DFT results

We ran transition-state theory on r²SCAN+rVV10 on tetrakis(tert-butoxo)hafnium adsorbed on a full inhibitor layer of butanethiol (bound by BuSH → C4H9S* + ½ H2; 6.1 per nm²), less one molecule per cell, on clean W(110) (1.48 nm² supercell) (remark: not checked against measurements; the reference layer relaxed to a lower form; with estimated vibrations) and found that its Arrhenius E_des for intact molecular desorption at 250 °C is 0.82 eV, its log10 of the desorption prefactor of the molecularly adsorbed species in s⁻¹ at 250 °C is 20.8, its log10 k_des (k_des in s⁻¹) for desorption of the intact molecule at 150 °C is 11.0 and its log10 k_des (k_des in s⁻¹) for desorption of the intact molecule at 250 °C is 12.9.

We ran transition-state theory on rev-vdW-DF2//r²SCAN+rVV10 on bis(ethylcyclopentadienyl)ruthenium adsorbed on Co(0001) at full monolayer H* coverage on fcc sites (0.84 nm² supercell) (remark: not checked against measurements; another reaction may be faster; crowded by its periodic images) and found that its Arrhenius E_des for intact molecular desorption at 250 °C is 0.80 eV, its log10 k_des (k_des in s⁻¹) for desorption of the intact molecule at 150 °C is 7.5, its log10 k_des (k_des in s⁻¹) for desorption of the intact molecule at 250 °C is 9.3, its log10 k_des (k_des in s⁻¹) for desorption of the intact molecule at 350 °C is 10.6 and its log10 k_des (k_des in s⁻¹) for desorption of the intact molecule at 450 °C is 11.4.

When TiBr4 adsorbed on a full inhibitor layer of aniline (bound by aniline → C6H6N* + ½ H2; 4.5 per nm²), less one molecule per cell, on clean (100)-oriented TiN surface (1.78 nm² supercell) is calculated with transition-state theory on optB88-vdW//r²SCAN+rVV10 (remark: not checked against measurements; with estimated vibrations), the Arrhenius E_des for intact molecular desorption at 400 °C is 0.62 eV, the log10 k_des (k_des in s⁻¹) for desorption of the intact molecule at 250 °C is 10.8, the log10 k_des (k_des in s⁻¹) for desorption of the intact molecule at 400 °C is 12.2 and the log10 k_des (k_des in s⁻¹) for desorption of the intact molecule at 550 °C is 13.0.

We ran transition-state theory on ωB97M-V//r²SCAN+rVV10 on (cyclopentadienyl)tris(dimethylamido)hafnium adsorbed on dimerized Si(100)-(2×1) slab bearing one OH per dimer along one side of the row and one H per dimer along the other (1.18 nm² supercell) (remark: not checked against measurements) and found that its Arrhenius E_des for intact molecular desorption at 250 °C is 0.96 eV, its log10 k_des (k_des in s⁻¹) for desorption of the intact molecule at 150 °C is 9.2, its log10 k_des (k_des in s⁻¹) for desorption of the intact molecule at 250 °C is 11.4 and its log10 k_des (k_des in s⁻¹) for desorption of the intact molecule at 350 °C is 12.9.

We ran transition-state theory on r²SCAN+rVV10 on dicarbonyl(cyclopentadienyl)(ethyl)ruthenium adsorbed on clean c-TaN(100), distorted (1.54 nm² supercell) (remark: not checked against measurements; a structure isn't fully relaxed; the ideal slab's distortion is peculiar to this cell) and found that its Arrhenius E_des for intact molecular desorption at 250 °C is 2.96 eV, its log10 of the desorption prefactor of the molecularly adsorbed species in s⁻¹ at 250 °C is 20.2, its log10 k_des (k_des in s⁻¹) for desorption of the intact molecule at 150 °C is -15.2, its log10 k_des (k_des in s⁻¹) for desorption of the intact molecule at 250 °C is -8.4, its log10 k_des (k_des in s⁻¹) for desorption of the intact molecule at 350 °C is -3.8 and its log10 k_des (k_des in s⁻¹) for desorption of the intact molecule at 450 °C is -0.5.

We ran transition-state theory on rev-vdW-DF2//r²SCAN+rVV10 on bis(1-dimethylamino-2-propoxo)copper adsorbed on clean Cu(111) (1.48 nm² supercell) (remark: this method missed its lab check on desorption; a lower, reacted state exists) and found that its Arrhenius E_des for intact molecular desorption at 250 °C is 2.17 eV, its log10 k_des (k_des in s⁻¹) for desorption of the intact molecule at 150 °C is -7.4, its log10 k_des (k_des in s⁻¹) for desorption of the intact molecule at 250 °C is -2.4, its log10 k_des (k_des in s⁻¹) for desorption of the intact molecule at 350 °C is 0.9 and its log10 k_des (k_des in s⁻¹) for desorption of the intact molecule at 450 °C is 3.3.

We ran transition-state theory on r²SCAN+rVV10 on bis(acetylacetonato)dioxomolybdenum adsorbed on a full inhibitor layer of bis(dimethylamino)dimethylsilane (bound by SiMe2(NMe2)2 + H* → SiC4H12N* + C2H7N; 1.8 per nm²) on amorphous Al2O3 with 7.2 OH/nm² (1.11 nm² supercell) (remark: not checked against measurements; crowded by its periodic images; one patch of a glass that a learned potential made; the slab has a lower form; with estimated vibrations) and found that its Arrhenius E_des for intact molecular desorption at 250 °C is 0.67 eV, its log10 of the desorption prefactor of the molecularly adsorbed species in s⁻¹ at 250 °C is 18.6, its log10 k_des (k_des in s⁻¹) for desorption of the intact molecule at 150 °C is 10.5 and its log10 k_des (k_des in s⁻¹) for desorption of the intact molecule at 250 °C is 12.1.

When bis(acetylacetonato)dicarbonylruthenium adsorbed on wz-CoO(0001) with 5.7 bridging OH nm⁻², as a model of the native oxide on cobalt (1.40 nm² supercell) is calculated with transition-state theory on HSE06-D3(BJ)//r²SCAN+rVV10 (remark: not checked against measurements; a lower, reacted state exists), the Arrhenius E_des for intact molecular desorption at 250 °C is 0.94 eV, the log10 k_des (k_des in s⁻¹) for desorption of the intact molecule at 150 °C is 7.6, the log10 k_des (k_des in s⁻¹) for desorption of the intact molecule at 250 °C is 9.8, the log10 k_des (k_des in s⁻¹) for desorption of the intact molecule at 350 °C is 11.2 and the log10 k_des (k_des in s⁻¹) for desorption of the intact molecule at 450 °C is 12.2.

We ran transition-state theory on optB88-vdW//r²SCAN+rVV10 on MoCl5 adsorbed on bare β-Mo2N(001) (1.44 nm² supercell) (remark: not checked against measurements; its electronic state is in doubt; r2SCAN+rVV10's magnetism here may be an artefact; the slab has a lower form) and found that its Arrhenius E_des for intact molecular desorption at 250 °C is 6.31 eV, its log10 k_des (k_des in s⁻¹) for desorption of the intact molecule at 150 °C is -55.8, its log10 k_des (k_des in s⁻¹) for desorption of the intact molecule at 250 °C is -41.4, its log10 k_des (k_des in s⁻¹) for desorption of the intact molecule at 350 °C is -31.7 and its log10 k_des (k_des in s⁻¹) for desorption of the intact molecule at 450 °C is -24.7.

When MoO2Cl2 adsorbed on a full inhibitor layer of aniline (bound by aniline + NH2* → C6H6N* + NH3; 3.8 per nm²) on aminated monoclinic HfO2(001) with 3.8 × 10¹⁴ cm⁻² bridging NH2 and 3.8 × 10¹⁴ cm⁻² bridging OH (1.06 nm² supercell) is calculated with transition-state theory on optB88-vdW//r²SCAN+rVV10 (remark: not checked against measurements; the slab has a lower form; with estimated vibrations), the Arrhenius E_des for intact molecular desorption at 400 °C is 0.50 eV, the log10 k_des (k_des in s⁻¹) for desorption of the intact molecule at 250 °C is 11.6 and the log10 k_des (k_des in s⁻¹) for desorption of the intact molecule at 400 °C is 12.7.

When tricarbonyl(trimethylenemethane)ruthenium adsorbed on a full inhibitor layer of aniline (bound by aniline + OH* → C6H6N* + H2O; 4.3 per nm²), less one molecule per cell, on amorphous InGaZnO4 with 6.9 OH per nm² (1.16 nm² cell) is calculated with transition-state theory on HSE06-D3(BJ)//r²SCAN+rVV10 (remark: not checked against measurements; one patch of a glass that a learned potential made; the slab has a lower form; with estimated vibrations), the Arrhenius E_des for intact molecular desorption at 250 °C is 0.60 eV, the log10 k_des (k_des in s⁻¹) for desorption of the intact molecule at 150 °C is 10.4, the log10 k_des (k_des in s⁻¹) for desorption of the intact molecule at 250 °C is 11.8 and the log10 k_des (k_des in s⁻¹) for desorption of the intact molecule at 350 °C is 12.7.

We ran transition-state theory on rev-vdW-DF2//r²SCAN+rVV10 on tetrakis(dimethylamido)hafnium adsorbed on adsorbate-free (010) face of NiSi (Miller indices referred to the Pnma cell with b shortest) (1.13 nm² supercell) (remark: not checked against measurements; crowded by its periodic images; the slab has a lower form) and found that its Arrhenius E_des for intact molecular desorption at 250 °C is 2.88 eV, its log10 k_des (k_des in s⁻¹) for desorption of the intact molecule at 150 °C is -9.8, its log10 k_des (k_des in s⁻¹) for desorption of the intact molecule at 250 °C is -3.2, its log10 k_des (k_des in s⁻¹) for desorption of the intact molecule at 350 °C is 1.2 and its log10 k_des (k_des in s⁻¹) for desorption of the intact molecule at 450 °C is 4.4.

We ran transition-state theory on rev-vdW-DF2//r²SCAN+rVV10 on HfCl4 adsorbed on a full inhibitor layer of butylphosphonic acid (bound by BuPO3H2 → PC4H10O3* + ½ H2; 4.8 per nm²) on bare Pt(111) (1.67 nm² cell) (remark: not checked against measurements; with estimated vibrations) and found that its Arrhenius E_des for intact molecular desorption at 250 °C is 0.65 eV, its log10 k_des (k_des in s⁻¹) for desorption of the intact molecule at 150 °C is 9.4, its log10 k_des (k_des in s⁻¹) for desorption of the intact molecule at 250 °C is 10.9 and its log10 k_des (k_des in s⁻¹) for desorption of the intact molecule at 350 °C is 11.9.

We ran transition-state theory on rev-vdW-DF2//r²SCAN+rVV10 on tricarbonyl(trimethylenemethane)ruthenium adsorbed on a full inhibitor layer of (dimethylamino)trimethylsilane (bound by SiMe3(NMe2) + H* → SiC3H9* + C2H7N; 2.5 per nm²), less one molecule per cell, on α-cristobalite SiO2(101) slab terminated by single silanols at a coverage of 4.9 nm⁻² (1.63 nm² supercell) (remark: not checked against measurements; with estimated vibrations) and found that its Arrhenius E_des for intact molecular desorption at 250 °C is 0.52 eV, its log10 k_des (k_des in s⁻¹) for desorption of the intact molecule at 150 °C is 11.4 and its log10 k_des (k_des in s⁻¹) for desorption of the intact molecule at 250 °C is 12.6.

We ran transition-state theory on HSE06-D3(BJ)//r²SCAN+rVV10 on H2 adsorbed on Cu2O(100) with 5.6 bridging OH per nm² (a model of copper's native oxide), carrying the product of MoCp2H2 → MoH(C5H5)2* + H* (1.43 nm² supercell) (remark: not checked against measurements) and found that its Arrhenius E_des for intact molecular desorption at 250 °C is 0.03 eV, its log10 k_des (k_des in s⁻¹) for desorption of the intact molecule at 150 °C is 12.0, its log10 k_des (k_des in s⁻¹) for desorption of the intact molecule at 250 °C is 12.1, its log10 k_des (k_des in s⁻¹) for desorption of the intact molecule at 350 °C is 12.2 and its log10 k_des (k_des in s⁻¹) for desorption of the intact molecule at 450 °C is 12.2.

When MoCl5 adsorbed on a full inhibitor layer of ethanol (bound by EtOH + OH* → C2H5O* + H2O; 3.4 per nm²) on amorphous WO3, OH coverage 4.1 nm⁻² (native WOx model) (1.46 nm² supercell) is calculated with transition-state theory on rev-vdW-DF2//r²SCAN+rVV10 (remark: not checked against measurements; one patch of a glass that a learned potential made; with estimated vibrations), the Arrhenius E_des for intact molecular desorption at 400 °C is 0.76 eV, the log10 k_des (k_des in s⁻¹) for desorption of the intact molecule at 250 °C is 9.9, the log10 k_des (k_des in s⁻¹) for desorption of the intact molecule at 400 °C is 11.6 and the log10 k_des (k_des in s⁻¹) for desorption of the intact molecule at 550 °C is 12.6.

We ran transition-state theory on HSE06-D3(BJ)//r²SCAN+rVV10 on tetrakis(dimethylamido)hafnium adsorbed on a full inhibitor layer of aniline (bound by aniline + OH* → C6H6N* + H2O; 3.3 per nm²) on hydroxylated hexagonal La2O3(0001), with 10.0 OH per nm² (1.20 nm² cell) (remark: not checked against measurements; the slab has a lower form; the surface has many forms, and lower ones may exist; with estimated vibrations) and found that its Arrhenius E_des for intact molecular desorption at 250 °C is 0.74 eV, its log10 k_des (k_des in s⁻¹) for desorption of the intact molecule at 150 °C is 10.3, its log10 k_des (k_des in s⁻¹) for desorption of the intact molecule at 250 °C is 12.0 and its log10 k_des (k_des in s⁻¹) for desorption of the intact molecule at 350 °C is 13.1.

When tetrakis(dimethylamido)hafnium adsorbed on a full inhibitor layer of butyl(dimethylamino)dimethylsilane (bound by SiMe2(nBu)(NMe2) → SiC8H20N* + ½ H2; 1.9 per nm²), less one molecule per cell, on bare Ru(0001) (1.57 nm² cell) is calculated with transition-state theory on r²SCAN+rVV10 (remark: not checked against measurements; the inhibitors move aside, over an unknown barrier; with estimated vibrations), the Arrhenius E_des for intact molecular desorption at 250 °C is 2.47 eV, the log10 of the desorption prefactor of the molecularly adsorbed species in s⁻¹ at 250 °C is 23.6, the log10 k_des (k_des in s⁻¹) for desorption of the intact molecule at 150 °C is -5.8, the log10 k_des (k_des in s⁻¹) for desorption of the intact molecule at 250 °C is -0.2 and the log10 k_des (k_des in s⁻¹) for desorption of the intact molecule at 350 °C is 3.6.

When bis(ethylcyclopentadienyl)ruthenium adsorbed on a full inhibitor layer of acetic acid (bound by AcOH + OH* → C2H3O2* + H2O; 4.1 per nm²) on amorphous MoO3, OH coverage 4.1 nm⁻² (native MoOx model) (1.46 nm² supercell) is calculated with transition-state theory on r²SCAN+rVV10 (remark: not checked against measurements; a structure isn't fully relaxed; its electronic state is in doubt; one patch of a glass that a learned potential made; the reference layer relaxed to a lower form; with estimated vibrations), the Arrhenius E_des for intact molecular desorption at 250 °C is 0.58 eV, the log10 of the desorption prefactor of the molecularly adsorbed species in s⁻¹ at 250 °C is 18.2, the log10 k_des (k_des in s⁻¹) for desorption of the intact molecule at 150 °C is 11.3 and the log10 k_des (k_des in s⁻¹) for desorption of the intact molecule at 250 °C is 12.6.

When bis(cyclopentadienyl)dihydridomolybdenum adsorbed on amorphous Ta2O5 with 4.7 OH per nm² (1.27 nm² cell) is calculated with transition-state theory on rev-vdW-DF2//r²SCAN+rVV10 (remark: not checked against measurements; one patch of a glass that a learned potential made; the slab has a lower form), the Arrhenius E_des for intact molecular desorption at 250 °C is 1.00 eV, the log10 k_des (k_des in s⁻¹) for desorption of the intact molecule at 150 °C is 5.8, the log10 k_des (k_des in s⁻¹) for desorption of the intact molecule at 250 °C is 8.1, the log10 k_des (k_des in s⁻¹) for desorption of the intact molecule at 350 °C is 9.6 and the log10 k_des (k_des in s⁻¹) for desorption of the intact molecule at 450 °C is 10.7.

We ran transition-state theory on rev-vdW-DF2//r²SCAN+rVV10 on MoCl5 adsorbed on a full inhibitor layer of (dimethylamino)trimethylsilane (bound by SiMe3(NMe2) → SiC3H9* + C2H6N*; 1.1 per nm²) on (2×1)-O/Mo(110) with 1/2 ML of O at 3-fold sites (1.82 nm² supercell) (remark: not checked against measurements; with estimated vibrations) and found that its Arrhenius E_des for intact molecular desorption at 400 °C is 2.17 eV, its log10 k_des (k_des in s⁻¹) for desorption of the intact molecule at 250 °C is -3.3, its log10 k_des (k_des in s⁻¹) for desorption of the intact molecule at 400 °C is 1.4 and its log10 k_des (k_des in s⁻¹) for desorption of the intact molecule at 550 °C is 4.4.

When Si3H8 adsorbed on bare Si0.5Ge0.5(100), with buckled dimers (p(2×2)) (1.22 nm² cell) is calculated with transition-state theory on r²SCAN+rVV10 (remark: not checked against measurements; one random arrangement of the alloy), the Arrhenius E_des for intact molecular desorption at 250 °C is 0.69 eV, the log10 of the desorption prefactor of the molecularly adsorbed species in s⁻¹ at 250 °C is 17.1, the log10 k_des (k_des in s⁻¹) for desorption of the intact molecule at 150 °C is 8.8, the log10 k_des (k_des in s⁻¹) for desorption of the intact molecule at 250 °C is 10.4, the log10 k_des (k_des in s⁻¹) for desorption of the intact molecule at 350 °C is 11.4 and the log10 k_des (k_des in s⁻¹) for desorption of the intact molecule at 450 °C is 12.2.

When bis(ethylcyclopentadienyl)ruthenium adsorbed on a full inhibitor layer of butylphosphonic acid (bound by BuPO3H2 + OH* → PC4H10O3* + H2O; 3.8 per nm²) on Ru(0001) surface covered by disordered RuO2 with 3.8 OH/nm² (Ru native-oxide model) (1.57 nm² supercell) is calculated with transition-state theory on rev-vdW-DF2//r²SCAN+rVV10 (remark: not checked against measurements; its electronic state is in doubt; one patch of a glass that a learned potential made; with estimated vibrations), the Arrhenius E_des for intact molecular desorption at 250 °C is 0.63 eV, the log10 k_des (k_des in s⁻¹) for desorption of the intact molecule at 150 °C is 10.7, the log10 k_des (k_des in s⁻¹) for desorption of the intact molecule at 250 °C is 12.2 and the log10 k_des (k_des in s⁻¹) for desorption of the intact molecule at 350 °C is 13.1.

We ran transition-state theory on rev-vdW-DF2//r²SCAN+rVV10 on tetrakis(dimethylamido)hafnium adsorbed on clean Ta(110) (1.23 nm² supercell) (remark: this method missed its lab check on desorption) and found that its Arrhenius E_des for intact molecular desorption at 250 °C is 2.82 eV, its log10 k_des (k_des in s⁻¹) for desorption of the intact molecule at 150 °C is -11.1, its log10 k_des (k_des in s⁻¹) for desorption of the intact molecule at 250 °C is -4.7, its log10 k_des (k_des in s⁻¹) for desorption of the intact molecule at 350 °C is -0.3 and its log10 k_des (k_des in s⁻¹) for desorption of the intact molecule at 450 °C is 2.8.

When bis(ethylbenzene)molybdenum adsorbed on amorphous Si3N4 with 4.3 × 10¹⁴ F/cm² and 4.3 × 10¹⁴ NH/cm² (1.16 nm² supercell) is calculated with transition-state theory on HSE06-D3(BJ)//r²SCAN+rVV10 (remark: not checked against measurements; a structure isn't fully relaxed; crowded by its periodic images; one patch of a glass that a learned potential made; the slab has a lower form), the Arrhenius E_des for intact molecular desorption at 250 °C is 0.99 eV, the log10 k_des (k_des in s⁻¹) for desorption of the intact molecule at 150 °C is 6.0, the log10 k_des (k_des in s⁻¹) for desorption of the intact molecule at 250 °C is 8.3, the log10 k_des (k_des in s⁻¹) for desorption of the intact molecule at 350 °C is 9.8 and the log10 k_des (k_des in s⁻¹) for desorption of the intact molecule at 450 °C is 10.9.